DFT results

Within PET-OMat-S (machine-learned potential), MgNiCuZn [F-43m] is found to have a formation energy from the elements of -0.15 eV/atom.
Within r²SCAN, Hf2WN [Immm] is found to have a formation energy from the elements of -0.62 eV/atom.
Sb2AlNAs2 [P3m1] was studied in PET-OMAD-S (machine-learned potential), where its formation energy from the elements equals 0.28 eV/atom.
Within TPSS, Ca2AgIn [P4/mmm] is found to have a formation energy from the elements of -0.36 eV/atom.
PdPtNi2 [P4/mmm] was studied in SCAN (remark: doubtful: it includes the strain energy of another functional's geometry), where its formation energy from the elements equals -0.09 eV/atom.
Within SG4, TiAgAl5 [P4/mmm] is found to have a formation energy from the elements of -0.12 eV/atom.
Zn3Hg3Se5Te [P3m1] was studied in LDA, where its formation energy from the elements equals -0.37 eV/atom.
Within r²SCAN, NaBiS2 [R-3m] is found to have a formation energy from the elements of -0.64 eV/atom.
Within PBEsol, α-AgAlO2 is found to have a formation energy from the elements of -2.02 eV/atom.
ordered Hf0.5Ti0.5Ta2 [F-43m] was studied in HSE06, where its formation energy from the elements equals 0.24 eV/atom.
Within r²SCAN, SrPt2Au3 [P6/mmm] is found to have a formation energy from the elements of -0.48 eV/atom.
Within r²SCAN, ZnCdSe2 [P4/mmm] is found to have a formation energy from the elements of -0.55 eV/atom.
PdCuPO [P4/nmm] was studied in MS-PBEl, where its formation energy from the elements equals -0.25 eV/atom.
ZrMoS2Te2 [P-6m2] was studied in rVV10, where its formation energy from the elements equals -0.85 eV/atom.
Zn4S2SeTe [P-4m2] was studied in HSE06, where its formation energy from the elements equals -0.82 eV/atom.
Within r²SCAN, CaIrRuGe2 [I-4m2] is found to have a formation energy from the elements of -0.67 eV/atom.
Within HSE06, CaPdAuGa2 [I-4m2] (remark: doubtful: it includes the strain energy of another functional's geometry) is found to have a formation energy from the elements of -0.67 eV/atom.
Within PBEsol, Ti2Pd2Cu2InAl [P-4m2] is found to have a formation energy from the elements of -0.48 eV/atom.
ZnCdHfO4 [Amm2] was studied in r²SCAN, where its formation energy from the elements equals -2.31 eV/atom.
Within PBEsol, HfFeIrIn [F-43m] is found to have a formation energy from the elements of -0.40 eV/atom.
Within HSE06, Mg2Pb4S3Se3 [Cm] is found to have a formation energy from the elements of -0.83 eV/atom.
TaNbCN [Imm2] was studied in PBEsol, where its formation energy from the elements equals -0.79 eV/atom.
Within LDA, Mg2AsN3 [Cmc21] is found to have a formation energy from the elements of -0.75 eV/atom.
normal spinel Mg2SnO4 [Fd-3m] was studied in HSE06 (remark: doubtful: it includes the strain energy of another functional's geometry), where its formation energy from the elements equals -2.35 eV/atom.